compound  symmetry  method  result
Zr2S2SeTe  P3m1  r2SCAN+D3(BJ)  energy of formation -1.58 eV/atom
Ag2HfBr4Cl2  C2/m  r2SCAN+D3(BJ)  highest zone-centre vibration of the computed cell 287.6 cm⁻¹; energy of mixing from Ag2HfCl6 and Ag2HfBr6 in the P-31m structure -2.805 meV/atom